DFT results

Within DFT (PBEsol), a neutral C vacancy (site 1 of 3) in ordered Ta₀.₈Nb₀.₂C (space group R3̄m, No. 166) (supercell size: 40 atoms, reference: pure elements) is found to have a defect formation energy of 0.50 eV. A (010) slab of PtNiSi₂ (space group Pmc2₁, No. 26) (thickness t = 11.7 Å) was studied in r2SCAN meta-GGA (remark: doubtful: it includes the strain energy of another functional's geometry), where its surface energy equals 2.19 J/m². Neutral interstitial Li in lithium hexafluorobismuthate (space group R3̄, No. 148) (simulation box of 32 atoms) was studied in DFT (PBE), where its net spin moment of the cell equals 1 μB and its largest spin moment on one atom equals 0.209 μB. Hf₂ZrS₂Se₄ (space group Cm, No. 8) was studied in rVV10, where its energy of formation equals -1.43 eV per atom. A (100) slab of Ca₂Au₂Pb (space group P4/mbm, No. 127) (thickness t = 4.0 Å) was studied in PBEsol+D3(BJ) (remark: doubtful: it includes the strain energy of another functional's geometry), where its surface energy equals 1.32 J/m². The neutral Li interstitial in yttrium orthoaluminate (space group Imma, No. 74) (simulation box of 40 atoms) was studied in DFT-LDA (remark: doubtful: the moment doesn't fit the electron count, so bands are partly filled on this k-mesh), where its theoretical widest gap near the Fermi level equals 4.095 eV and its theoretical gap between filled and empty levels equals 0.000 eV. Within DFT-LDA, a B dopant on a Si site (site 2 of 2) in Ge₆Si (space group Cm, No. 8) (1/6 substitution) is found to have a theoretical gap between filled and empty levels of 0.000 eV. Within r²SCAN+rVV10, Hf₃MoC₄ (space group R3̄m, No. 166) is found to have a density of states within about 0.4 eV of the Fermi level of 0.205 states/eV per atom. A neutral Se vacancy (next to 2 Sn and 1 Zr) in ZrSnSe₄ (space group Imma, No. 74) (simulation box of 24 atoms) was studied in DFT (PBE), where its density of states within about 0.4 eV of the Fermi level equals 0.244 states/eV per atom. Within r2SCAN meta-GGA, a (112̄0) slab of ordered AlP₀.₅As₀.₅ (space group R3m, No. 160) (thickness t = 3.9 Å) is found to have an ionization potential of 6.14 eV. Within r2SCAN meta-GGA, a (110) slab of B2 CoFe (thickness t = 4.0 Å) is found to have a net moment of 2.35 μB per atom. Within DFT (PBE), the (001) surface of CdHfO3 (space group C2/m) (7.1 Å film) is found to have a surface energy of 0.81 J/m². Within PBE+D3, InAl2N3 (space group P3m1) (remark: doubtful: it includes the strain energy of another functional's geometry) is found to have an energy of formation of -0.98 eV per atom. FeCo₂Ni₃ (space group P4mm, No. 99) was studied in MACE-MPA-0 (machine-learned potential) (remark: without LO-TO splitting), where its top optical phonon equals 252 cm⁻¹. Within r2SCAN meta-GGA, a Si dopant on a Ga site in Sc₂GaN₃ (space group P3̄m1, No. 164) (1/4 substitution) (remark: doubtful: it includes the strain energy of another functional's geometry) is found to have a substitution energy of -0.02 eV. The (11-20) surface of CaZn2Sb2 (space group P-3m1) (6.6 Å film) was studied in DFT-LDA, where its surface energy equals 0.74 J/m².